First-principles data

| crystal | case | functional | remark | binding energy (positive if bound) relative to interstitial H 4.6 Å into the amorphous Al₂O₃, Fermi level at the VBM of amorphous HfO₂ [eV] |
|---|---|---|---|---|
| H-decorated O vacancy near the interface of amorphous HfO₂ on amorphous Al₂O₃ | 1.9 Å into the amorphous Al2O3 from interface 1 | HSE06 | one site in one model; a lower structure may be missing; the passivant doesn't stay bonded at the defect; not checked against measurements | 0.35 |